Calculated properties

* tungsten mononitride (WN) in P6_3/mmc, (10-10) surface, t_film = 7.3 Å: DFT-PBE surface formation energy 1.09 J m-2
* SnBaPCl, nanosheet: DFT-PBEsol (remark: doubtful) ionization potential (IP) 4.95 eV
* Mo4Se5S3 in Cm, Mo-site Ta (site 2 of 4), on 1 of 8 sublattice sites: r2SCAN+D3(BJ) theoretical widest band gap in the vicinity of the Fermi level 0.483 eV, theoretical highest occupied to lowest unoccupied eigenvalue gap 0.000 eV
* CaFCl in P3m1: GLLB-SC theoretical E_g^dir 8.833 eV
* HfSnS4 in Imma, Al substituting for Sn, 1 in 4: DFT-PBEsol theoretical widest band gap in the vicinity of the Fermi level 0.266 eV, theoretical highest occupied to lowest unoccupied eigenvalue gap 0.000 eV
* MoWSeTe3 in Pm, nanosheet, 2-layer-thick film: DFT (LDA) (remark: doubtful) ionization potential (IP) 5.26 eV
* Co2CuAg in P-6m2, Au substituting for Co (next to 6 Co and 6 Cu), 25% Au: DFT-PBEsol average DOS within approximately ±0.4 eV of the Fermi level 0.929 states/eV per atom, spin polarization near E_F -64.62 %, largest atomic spin magnetic moment 1.770 Bohr magnetons
* TiNbAl6 in C2/m, Ge substituting for Al (next to 8 Al, 1 Nb and 3 Ti), 1 in 18: DFT-PBE average DOS within approximately ±0.4 eV of the Fermi level 0.273 states/eV per atom
* GaIn3PAs2Sb in Pm: MACE-MPA-0 (machine-learned potential) longitudinal sound velocity v_l (polycrystalline) 4.000 km s⁻¹, polycrystalline transverse sound velocity 2.094 km s⁻¹, Debye temperature (elastic) 227.7 K
* boron nitride (BN) in P-6m2, neutral B monovacancy (site 1 of 2), B-rich environment, 36 atoms per supercell: DFT-r2SCAN (remark: doubtful: it includes the strain energy of another functional's geometry) defect formation enthalpy ΔH_f 10.41 eV
* Ga3PAs2 (11-20) in P3m1, t_film = 7.9 Å: DFT-PBEsol E_vac − E_CBM 4.11 eV
* Fe4TaCa in F-43m, neutral antisite Fe on the Ta sublattice, 24-atom supercell, referenced to the pure elements: MACE-MPA-0 (machine-learned potential) defect formation enthalpy ΔH_f 0.74 eV
* HgZnMg2STe3 in Pmm2: DFT-HSE06 theoretical E_g 1.43 eV
* Al2CuCo (010) in Pmc2_1, t_film = 5.1 Å: DFT-PBE WF 4.48 eV
* ZnMgO2 in Cm, neutral Zn monovacancy, 32-atom supercell at +3% (11-20) epitaxial strain: DFT (LDA) total spin moment m_s of the cell 2 Bohr magnetons, largest atomic spin magnetic moment 0.326 Bohr magnetons
* Ta2Nb4C3 in C2/m, (110) surface, 5.9 Å film: DFT (LDA) average DOS within approximately ±0.2 eV of the Fermi level 0.687 states/eV per atom